First-principles data

| crystal | symmetry | functional | result |
|---|---|---|---|
| rhombohedral Zr5C3N2 | R-3m | DFT-r2SCAN | interband part of Im ε(ω) at a photon energy of 0.5 eV 2.9; interband part of Im ε(ω) at a photon energy of 0.75 eV 18; interband part of Im ε(ω) at a photon energy of 1 eV 10; interband part of Im ε(ω) at a photon energy of 1.25 eV 5.1; interband part of Im ε(ω) at a photon energy of 1.5 eV 5.1; interband part of Im ε(ω) at a photon energy of 2 eV 4.0 |
| orthorhombic ScZr2 | Cmcm | DFT-r2SCAN | interband part of Im ε(ω) at a photon energy of 3 eV 15; interband part of Im ε(ω) at a photon energy of 5 eV 7.0 |
| cubic TiTaFe4 | F-43m | DFT-r2SCAN | interband part of Im ε(ω) at a photon energy of 0.5 eV 50; interband part of Im ε(ω) at a photon energy of 0.75 eV 40; interband part of Im ε(ω) at a photon energy of 1 eV 37; interband part of Im ε(ω) at a photon energy of 1.25 eV 35; interband part of Im ε(ω) at a photon energy of 1.5 eV 34; interband part of Im ε(ω) at a photon energy of 2 eV 32 |
| tetragonal CaIrPtGe2 | I-4m2 | DFT-r2SCAN | interband part of Im ε(ω) at a photon energy of 3 eV 11; interband part of Im ε(ω) at a photon energy of 5 eV 6.9 |
| orthorhombic LiAm2O3 | Immm | DFT-r2SCAN | interband part of Im ε(ω) at a photon energy of 0.5 eV 16; interband part of Im ε(ω) at a photon energy of 0.75 eV 11; interband part of Im ε(ω) at a photon energy of 1 eV 8.1; interband part of Im ε(ω) at a photon energy of 1.25 eV 8.4; interband part of Im ε(ω) at a photon energy of 1.5 eV 5.2; interband part of Im ε(ω) at a photon energy of 2 eV 3.8 |
| tetragonal NbPdAu2 | P4/mmm | DFT-r2SCAN | interband part of Im ε(ω) at a photon energy of 3 eV 18; interband part of Im ε(ω) at a photon energy of 5 eV 5.8 |
| monoclinic AgSb | C2/m | DFT-r2SCAN | interband part of Im ε(ω) at a photon energy of 0.5 eV 23; interband part of Im ε(ω) at a photon energy of 0.75 eV 13; interband part of Im ε(ω) at a photon energy of 1 eV 8.2; interband part of Im ε(ω) at a photon energy of 1.25 eV 6.2; interband part of Im ε(ω) at a photon energy of 1.5 eV 7.6; interband part of Im ε(ω) at a photon energy of 2 eV 11 |
| orthorhombic CaScGe2 | Amm2 | DFT-r2SCAN | interband part of Im ε(ω) at a photon energy of 0.5 eV 21; interband part of Im ε(ω) at a photon energy of 0.75 eV 23; interband part of Im ε(ω) at a photon energy of 1 eV 17; interband part of Im ε(ω) at a photon energy of 1.25 eV 13; interband part of Im ε(ω) at a photon energy of 1.5 eV 9.9; interband part of Im ε(ω) at a photon energy of 2 eV 11 |